Simulation summary

clean monoclinic HfO2(-111) slab, Ta atom (in C8H24N4Ta; bonded to 4 N, and to 2 O of the surface) of the adsorbed product of the step Ta(NMe2)5 → Ta(NMe2)4* + NMe2*, surface coverage 0.76 nm⁻² / r²SCAN+rVV10 (remark: the product may have lower forms) / shortest bond length Ta-N 1.99 Å / longest bond length Ta-N 2.18 Å / shortest bond length Ta-O (to the surface) 1.98 Å / longest bond length Ta-O (to the surface) 2.17 Å / height above the adsorbate-free surface's top heavy atom 1.5 Å
Ti5Si3 (P6_3/mcm), structure type: Mn5Si3 / RPBE / lattice constant a 7.516 Å / lattice constant c 5.170 Å [expt.: a = 7.465 Å (hexagonal)]
SiH2CH3* → CH3* + SiH2* on the Ni/Si-terminated NiSi(010) surface (b < a < c) / r²SCAN+rVV10//rev-vdW-DF2 (remark: the same calculation in rev-vdW-DF2 missed its lab check; a bond is so stretched that an adsorbate may be little more than its pieces) / activation barrier from the adsorbed reactant 0.84 eV
gas-to-solid reaction forming one MoSi2(s) from MoCl5(g) and 13/3 SiH3Cl(g), with 7/3 SiCl4(g) and 13/2 H2(g) as by-products / CCSD(T) with measured sublimation enthalpies and rev-vdW-DF2's formation energy of the solid / reaction enthalpy at 298 K -7.09 eV